{"formula": "N on O's site near the interface of SiO2 on the polar faces of Al0.25Ga0.75N", "case": "2.5 Å into the amorphous SiO2 from interface 2, the N face, (000-1), of Al0.25Ga0.75N against SiO2, at a site bonded to 2 Si", "xc": "TASK", "remark": "one site in one model; shallow levels aren't counted; includes a wider rearrangement of the stack; a more oxidized form may be more stable", "stable charge with the Fermi level at the VBM of Al0.25Ga0.75N [e]": 3, "stable charge with the Fermi level at the CBM of Al0.25Ga0.75N [e]": -1}